Simulation summary

amorphous ternary oxide containing indium and gallium in a mole ratio of 2 to 1, In atom (bonded to 7 O at 2.13 to 2.43 Å), pristine structure from quench run 3 by DFT-r2SCAN (remark: such values missed their lab check, which had only other elements; a learned potential made the glass) → ¹¹⁵In quadrupolar coupling constant C_Q -150 MHz, electric field gradient asymmetry parameter 0.86
amorphous mixed oxide of indium, gallium and zinc in the atomic proportions 3:1:1, In atom (with a share of the trapped electrons; neighbours O at 2.17, 2.18 and 2.19 Å; nearest metal Zn at 3.01 Å; 1.89 Å from the defect) at an O vacancy with one H 2.7 Å away (charge -1; as H on metal; the missing O was bonded to 4 In; the metals nearest to the vacant site are In at 1.9 Å, In at 2.3 Å, In at 2.6 Å, In at 2.7 Å and In at 2.8 Å) by LAK on r2SCAN geometries (remark: such values missed their lab check, which had only other elements; a learned potential made the glass; it may ionize in a larger cell; metals trap two of the electrons, and in HSE06 such forms are almost never as stable as charge +1) → ¹¹⁵In quadrupolar coupling constant C_Q -255 MHz, electric field gradient asymmetry parameter 0.17